## (111) orthorhombic Cd$_2$SiO$_4$ surface [Fddd]
band alignment in G0W0 (on r²SCAN's bands) results
IP (G0W0): 6.93 eV
electron affinity from one-shot GW: 3.08 eV
E$_{CBM}$ − E(H⁺/H₂) at pH 7 (G0W0, vacuum energy scale): 0.94 eV
E(O2/H2O) − E$_{VBM}$ (G0W0, pH 7): 1.67 eV
limiting overpotential available for splitting neutral water at the most stable facet from one-shot GW: 0.94 eV

## (110) tetragonal Zn$_3$CdS$_4$ surface [I$\bar{4}$2m], against: water
band alignment in G0W0 (on r²SCAN's bands) results
IP (G0W0): 7.32 eV
electron affinity from one-shot GW: 4.02 eV
E$_{CBM}$ − E(H⁺/H₂) at pH 7 (G0W0, vacuum energy scale): 0.01 eV
E(O2/H2O) − E$_{VBM}$ (G0W0, pH 7): 2.07 eV
limiting overpotential available for splitting neutral water at the most stable facet from one-shot GW: 0.01 eV

## CaTa2O6 [Pm-3], (100) surface
G0W0@r²SCAN, with the vacuum from r²SCAN results
remark: the crystal distorts in a learned potential
IP (G0W0): 8.04 eV
electron affinity from one-shot GW: 3.69 eV

## Cd2Si2As3P [C2], (11-1) surface
band alignment in G0W0 (on r²SCAN's bands) results
IP (G0W0): 5.86 eV
G0W0 electron affinity of the most stable surface: 3.97 eV

## (100) cubic SnBaO$_3$ surface [Pm$\bar{3}$m]
band alignment in G0W0 (on r²SCAN's bands) results
remark: from the mean of two faces 2.0 eV apart
IP (G0W0): 6.28 eV
electron affinity from one-shot GW: 3.19 eV
measured: SnBaO3 (Pm-3m): ionisation energy = 7.01 eV, electron affinity = 3.91 eV

## BaSb2O6 [P-31m], (0001) surface
G0W0@r²SCAN, with the vacuum from r²SCAN results
remark: about 2.7 eV more on a face of like energy
IP (G0W0): 6.30 eV
electron affinity from one-shot GW: 0.65 eV

## (0001) rhombohedral Tl$_2$HgO surface [R3m]
band alignment in G0W0 (on r²SCAN's bands) results
IP (G0W0): 5.36 eV
electron affinity from one-shot GW: 4.58 eV
VBO for holes coming from GaAs (G₀W₀, most stable face): -0.38 eV
limiting energy barrier from GaAs calculated with one-shot GW: -0.42 eV
E$_{CBM}$ − E$_{CBM}$(GaAs) for the most stable facet in G₀W₀: -0.42 eV

## (100) monoclinic NaGeNbO$_5$ surface [P2$_1$/c]
band alignment in G0W0 (on r²SCAN's bands) results
remark: about 1.5 eV less on a face of like energy
IP (G0W0): 10.78 eV
G0W0 electron affinity of the most stable surface: 5.20 eV

## Bi2WO6 [C2/m], (110) surface
band alignment in G0W0 (on r²SCAN's bands) results
remark: about 0.4 eV more on a face of like energy; the crystal distorts in a learned potential
IP (G0W0): 6.93 eV
electron affinity from one-shot GW: 3.65 eV

## Y3Si6N11 [P4bm], (110) surface
band alignment in G0W0 (on r²SCAN's bands) results
remark: a learned potential puts a cut that couldn't be used 0.46 J/m² lower
IP (G0W0): 4.96 eV
electron affinity from one-shot GW: 0.16 eV

## BiNb2O6F [Imma], (110) surface
band alignment in G0W0 (on r²SCAN's bands) results
remark: the crystal distorts in a learned potential
IP (G0W0): 8.09 eV
electron affinity from one-shot GW: 4.55 eV
E$_{CBM}$ − E(H⁺/H₂) at pH 7 (G0W0, vacuum energy scale): -0.52 eV
E(O2/H2O) − E$_{VBM}$ (G0W0, pH 7): 2.83 eV
limiting overpotential available for splitting neutral water at the most stable facet from one-shot GW: -0.52 eV

## Cd4BeTe5 [I-4], (132) surface
band alignment in G0W0 (on r²SCAN's bands) results
IP (G0W0): 6.33 eV
G0W0 electron affinity of the most stable surface: 4.11 eV

## (100) triclinic BiN$_9$ surface [P$\bar{1}$]
band alignment in G0W0 (on r²SCAN's bands) results
IP (G0W0): 7.73 eV
electron affinity from one-shot GW: 3.78 eV

## (0001) rhombohedral AlGeTe surface [R$\bar{3}$m]
band alignment in G0W0 (on r²SCAN's bands) results
IP (G0W0): 5.20 eV
G0W0 electron affinity of the most stable surface: 3.88 eV

## BiScO4 [Cmmm], (010) surface, against: Si
band alignment in G0W0 (on r²SCAN's bands) results
IP (G0W0): 8.70 eV
electron affinity from one-shot GW: 6.73 eV
G0W0 electron injection barrier from Si at the most stable facet: -2.11 eV
G0W0 valence band offset E$_v$(Si) − E$_v$(material) for the most stable surface: 2.76 eV
minimum band offset relative to Si (G0W0): -2.11 eV

## ScAlCO [P63mc], (11-20) surface
band alignment in G0W0 (on r²SCAN's bands) results
IP (G0W0): 4.99 eV
electron affinity from one-shot GW: 2.41 eV